Simulation summary

Si(100)-(2×1) surface with all dimers doubly occupied by F (one per dimer atom), one impact of a neutral 25 eV Ar atom, incident along the normal, aimed at a point 0.1 Å from the middle of the widest gap between the top atoms, on a line that passes 1.89 Å from Si 1.2 Å below the top and 0.15 Å from Si 2.5 Å below the top, slab at 0 K, depths below the host's highest atom, negative above it by r²SCAN molecular dynamics (remark: one trajectory, not a mean) → projectile dNN (t = 37.6 fs) 2.00 Å, projectile dNN (t = 46 fs) 1.61 Å, projectile dNN (t = 130.5 fs) 3.44 Å, projectile dNN (t = 256.5 fs) 2.51 Å, projectile dNN (t = 424.5 fs) 2.82 Å, projectile dNN (t = 550.5 fs) 2.58 Å
gaseous HfF3(thf), name: trifluoro(tetrahydrofuran)hafnium by ωB97M-V//ωB97X-D3(BJ) (remark: not checked against measurements) → electron affinity E(optimized neutral) − E(optimized anion) 0.53 eV
Br adsorbed on clean NiAl(110), coverage 13.0 nm⁻², reaction Br(g) → Br(surface), cell area 0.92 nm² by rev-vdW-DF2//r²SCAN+rVV10 (remark: r2SCAN+rVV10 missed its lab check; a rebuilt layer, which a real surface needn't reach) → cumulative average reaction energy up to this coverage, starting from zero -2.73 eV
polar orthorhombic (Pca21) Hf0.5Zr0.5O2 with Zn on 3.12% of the cation sites and compensating vacancies on 1.56% of the O sites, at zero stress, single quasirandom Zr16Hf15ZnO63 supercell without domain walls, tensor axes: 1 long axis, 3 along P (P = 0 in fluorite) by HSE06 hybrid DFT (remark: not checked against measurements) → piezoelectric coefficient e33 -1.19 C/m², piezoelectric coefficient e31 -1.83 C/m², piezoelectric coefficient e32 -1.57 C/m², piezoelectric coefficient e15 -0.28 C/m², piezoelectric coefficient e24 0.56 C/m²
the gas-phase reaction WOF4(NCMe) → WOF4 + MeCN, NCMe: acetonitrile by ωB97M-V//PBE0-D3(BJ) (remark: this method missed its lab check) → bond dissociation enthalpy, ΔH_298 74.1 kJ mol⁻¹, ΔGr at 298 K and 1 bar 38 kJ mol⁻¹, ΔGr at 500 K and 1 bar 11 kJ mol⁻¹, ΔGr at 700 K and 1 bar -15 kJ mol⁻¹
isolated neutral F–I atom pair, lowest-lying state found, classical elastic scattering, repulsive part of the interaction, vs. relative kinetic energy by scalar-relativistic ωB97M-V (remark: not checked against measurements) → MTCS at 100 eV 3.25 Å², MTCS at 300 eV 2.01 Å², MTCS at 1000 eV 0.980 Å², MTCS at 3000 eV 0.455 Å²
clean Si-Co-Si trilayer-terminated CoSi2(111), surface Si atom (bonded to 3 Co and 3 Si, and to Cl of the adsorbate; 0.1 Å below the adsorbate-free surface's top heavy atom) beside reacted Cl2 (split into 2 × Cl (on Co and Si)), coverage 0.91 × 10¹⁴ cm⁻² by r²SCAN+rVV10 (remark: other products may be lower) → shortest Si–Co bond length 2.20 Å, maximum Si–Co bond length 2.29 Å, min. Si-Si bond distance 2.53 Å, maximum Si–Si bond length 2.57 Å, substrate–adsorbate bond distance d(Si–Cl) 2.15 Å
surface reaction CH2C(CH2)O* + O* ⟶ CH2C(CH)O* + OH* on the Cu(111) slab by RPBE//rev-vdW-DF2 → E_act vs. separately adsorbed reactants 1.29 eV